{"compound": "hydrogen-passivated silicon (110) surface outside the reaction site", "system": "reaction SiHCl3(g) → SiHCl2* + Cl* (dissociative adsorption) at two bonded surface atoms (bare Si and bare Si), 1.25 nm² cell", "method": "HSE06-D3(BJ)//r2SCAN+rVV10", "remark": "r2SCAN+rVV10 missed its lab check on barriers", "activation barrier (from the adsorbed state) [eV]": 0.18, "transition-state energy (relative to the separated reactants) [eV]": -0.37, "reverse barrier [eV]": 2.22, "overall barrier (largest rise from any state to a later one) [eV]": 0.18}
{"compound": "(2×1)-reconstructed Si0.5Ge0.5(100) surface with each dimer atom terminated by one hydrogen atom", "system": "etch step (*Ge)(*GeH)(*Si)SiH + H(g) → (*GeH)(*Si)SiH2 + *Ge• (H• breaking the Si-Ge back bond, from the Si side), at a site with one Si that starts bonded to H at 1.49, Si at 2.36, Ge at 2.40 and Ge at 2.45 Å, whose 2.40 Å bond breaks, 1.22 nm² cell", "method": "r2SCAN+rVV10", "remark": "this method missed its lab check on barriers; no saddle was found; one random arrangement of the alloy; semilocal DFT tends to lower or remove radicals' barriers", "activation barrier (from the start of the path) [eV]": 0.00}
{"compound": "a-Al2O3 with an OH site density of 7.2 sites/nm²", "system": "reaction GaCl3 → GaCl2* + Cl*, 1.11 nm² cell", "method": "HSE06-D3(BJ)//r2SCAN+rVV10", "remark": "r2SCAN+rVV10 missed its lab check on barriers; a higher saddle may lie on the way; includes a surface proton's move; one patch of a glass that a learned potential made; other bonds change too; the slab has a lower form", "activation barrier (from the adsorbed state) [eV]": 0.47}
{"compound": "pristine Rh(111) surface", "system": "reaction NMe2* + H* → HNMe2 (ligand's removal by adsorbed hydrogen; following HNMe2 → NMe2* + H*), 0.99 nm² cell", "method": "r2SCAN+rVV10", "remark": "not checked against measurements; a higher saddle may lie on the way; r2SCAN+rVV10's magnetism here may be an artefact", "activation barrier [eV]": 1.25, "reverse barrier (from the adsorbed products) [eV]": 1.31, "overall barrier (largest rise from any state to a later one, desorption included) [eV]": 1.59}
{"compound": "hydroxylated (101) surface of α-cristobalite SiO2 with 4.9 single silanol groups nm⁻²", "system": "etch step (*O)3Si(OH) + SF4(g) → (*O)3SiF + SF3(OH)(g) (SF4 replacing OH), 1.63 nm² cell", "method": "HSE06-D3(BJ)//r2SCAN+rVV10", "remark": "r2SCAN+rVV10 missed its lab check on barriers", "activation barrier (from the adsorbed state) [eV]": 1.04, "transition-state energy (relative to the separated reactants) [eV]": 0.60, "reverse barrier (from the adsorbed products) [eV]": 1.11, "overall barrier (largest rise from any state to a later one, desorption included) [eV]": 1.04}
{"compound": "otherwise Cl-passivated Ge(001)-2×1 surface", "system": "reaction Si3H8(g) → Si2H5* + SiH3* (dissociative adsorption) at the two atoms of one dimer (bare Ge and bare Ge), 2.56 nm² cell", "method": "r2SCAN+rVV10", "remark": "this method missed its lab check on barriers; one fragment hasn't reached its own site", "activation barrier (from the adsorbed state) [eV]": 0.30, "transition-state energy (relative to the separated reactants) [eV]": -0.60, "overall barrier (largest rise from any state to a later one) [eV]": 0.30}
{"compound": "β-Si3N4(0001) surface with 6.0 NH2/nm² and 6.0 NH/nm²", "system": "reaction N-H* + N-SiH3* → (N)2SiH2* + H2 (later ligand exchange; following N-H* + SiH3(NiPr2) → N-SiH3* + HNiPr2; the grafted Si is bonded to one NH of the surface), 1.50 nm² cell", "method": "HSE06-D3(BJ)//r2SCAN+rVV10", "remark": "r2SCAN+rVV10 missed its lab check on barriers", "activation barrier [eV]": 2.14, "reverse barrier (from the adsorbed products) [eV]": 2.14}
{"compound": "a-Ta2O5 with an OH site density of 4.7 sites/nm²", "system": "reaction C3H9OSi* + H* → C3H10OSi at a full inhibitor layer of (dimethylamino)trimethylsilane (bound by SiMe3(NMe2) + H* → SiC3H9* + C2H7N; 3.9 per nm²), 1.27 nm² cell", "method": "optB88-vdW//r2SCAN+rVV10", "remark": "r2SCAN+rVV10 missed its lab check on layers' densities and losses; one patch of a glass that a learned potential made; the slab has a lower form", "activation barrier [eV]": 1.14, "reaction energy (to the adsorbed products) [eV]": 0.50, "reaction energy (to the separated products) [eV]": 1.63, "desorption energy of the gaseous product [eV]": 1.13}
{"compound": "hydrogen-terminated 4H-SiC(0001) with one Si-H bond per top-layer Si atom", "system": "etch step (*C)3SiH + HF(g) → (*C)2SiHF + *CH (HF breaking the Si-C back bond), 0.98 nm² cell", "method": "rev-vdW-DF2//r2SCAN+rVV10", "remark": "r2SCAN+rVV10 missed its lab check on barriers; on the hexagonally stacked one of this polytype's two terraces", "activation barrier (from the adsorbed state) [eV]": 2.23, "transition-state energy (relative to the separated reactants) [eV]": 2.15, "reverse barrier [eV]": 1.51}
{"compound": "bare Ru(0001)", "system": "reaction TiBr4 → TiBr3* + Br*, 1.01 nm² cell", "method": "rev-vdW-DF2//r2SCAN+rVV10", "remark": "r2SCAN+rVV10 missed its lab check on barriers; a higher saddle may lie on the way; other bonds change too; the adsorbed molecule has a nearly broken bond", "activation barrier (from the adsorbed state) [eV]": 0.07}
{"compound": "pristine W(110)", "system": "reaction SiMe3(NHSiMe3) → C6H18NSi2* + H* (by C-H scission; SiMe3(NHSiMe3) = hexamethyldisilazane), 1.13 nm² cell", "method": "RPBE//r2SCAN+rVV10", "remark": "r2SCAN+rVV10 missed its lab check on barriers", "activation barrier (from the adsorbed state) [eV]": 0.56, "transition-state energy (relative to the separated reactants) [eV]": 1.64}
{"compound": "fluorinated wurtzite ZnO(10-10) with 11.9 F/nm²", "system": "ligand transfer F* + Hhfac → hfac* + HF, which hands hfac to a top Zn atom (originally bonded to 4 F and 1 O), 1.34 nm² cell", "method": "rev-vdW-DF2//r2SCAN+rVV10", "remark": "r2SCAN+rVV10 missed its lab check on barriers; a lower path may exist; the saddle may be that of another motion; the surface is metastable, as it has a lower form", "activation barrier (from the adsorbed state) [eV]": 0.31, "transition-state energy (relative to the separated reactants) [eV]": -0.27, "reverse barrier (from the adsorbed products) [eV]": 0.12, "overall barrier (largest rise from any state to a later one, desorption included) [eV]": 0.49}